* C13H13AgN4O3S(10-1) [P-1], terminated by 2 H, with C2H and C3H beneath, from the bulk band edges: HSE ionization energy 5.80 eV
* lithium gallosilicate bromide sodalite (Li4Ga3Si3O12Br), (211) surface, terminated by O (out of LiO), with a half layer of Li and O beneath, from the bulk band edges: HSE ionization energy 8.53 eV
* niobium oxyphosphate(001) [P4/n], terminated by O (out of NbO), with Nb (out of NbO) and 4 O beneath, from the bulk band edges: r²SCAN ionization energy 9.31 eV
* scheelite-type rubidium perrhenate(001), terminated by 2 O, with RbRe beneath, from the bulk band edges: r²SCAN ionization energy 7.89 eV
* sarcopside-type nickel(II) phosphate(101), terminated by 2 O, with P beneath, from the bulk band edges: r2SCAN+U ionization energy 8.45 eV
* SrMg2Ga2N4(010) [Cm], SrMg2Ga2N4-terminated, with SrMg2Ga2N4 beneath, from the bulk band edges: r²SCAN ionization energy 4.49 eV
* Cu2InGaS4(101) [I-4], Cu-terminated, with S beneath, from the bulk band edges: HSE ionization energy 5.88 eV
* Tl4SrMn3F12 [Im-3m], (100) surface, ending in F over Tl4F2, from the bulk band edges: HSE ionization energy 5.45 eV
* GeSiO4(01-12) [P3_121], O-terminated, with O beneath, from the bulk band edges: r²SCAN ionization energy 8.47 eV
* SrRuTaO6(10-11) [P312], O-terminated, with O and Ru beneath, from the bulk band edges: HSE ionization energy 7.77 eV
* La3BiO7 [Cmcm], (110) surface, ending in half a plane of La2Bi2 over 3 O, from the bulk band edges: r²SCAN ionization energy 4.55 eV
* Na2Ni(SeO4)2·2H2O(01-1) [P-1], Na-terminated, with H beneath, from the bulk band edges: r2SCAN+U ionization energy 6.43 eV